- Mn₂Al [P6̄2m, No. 189]: DFT-r2SCAN net magnetic moment 1.82 μB per atom